NbW$_4$Mo (space group No. 12), (100)-oriented surface, 15.5 Å slab by SG4 (remark: doubtful: it includes the strain energy of another functional's geometry) => surface energy σ 3.85 J/m2
NaICl$_2$ (space group No. 194), (10-10)-oriented surface, 15.2 Å slab by PET-MAD-S 1.6 (machine-learned potential) => surface energy σ 0.09 J/m2
Ti$_2$Cr$_2$C$_3$ (space group No. 166), (10-11)-oriented surface, 7.6 Å slab by DFT (r2SCAN) (remark: doubtful: the reference from which the result counts may be unsound) => surface energy σ 2.74 J/m2
RhPt$_8$Pd$_2$ (space group No. 12), (100)-oriented surface, 20.3 Å slab by hybrid DFT (HSE06) (remark: doubtful: it includes the strain energy of another functional's geometry) => surface energy σ 1.77 J/m2